Ta3WC4 (space group Pm-3m); DFT (LDA) (remark: doubtful: it includes the strain energy of another functional's geometry); mixing energy relative to TaC and WC in the Fm-3m structure: 8.970 meV atom⁻¹